Computed values

According to r2SCAN+rVV10, the band of the O-H stretch of OH bonded to Si (2 modes per cell) at the reacting site after the step Ga-O-H* + HfCl4 → Ga-O-HfCl3* + HCl (earlier: GaMe3 binds at O-H and loses Me as CH4, then H2O replaces the grafted group's Me with OH, releasing CH4 (twice)) on (101)-oriented alpha-cristobalite SiO$_2$ with 4.9 Q3 Si-OH surface sites per nm² (slab model with a cell area of 1.6 nm²) (remark: not checked against measurements; the product may have lower forms) has an infrared intensity per cell for polarization perpendicular to the surface of 37 km/mol.